hcp hafnium in No. 194 by r2SCAN (remark: doubtful) -> mean distance to the nearest neighbour 3.119 Å, mean distance from the Hf site to its 12 nearest neighbours 3.157 Å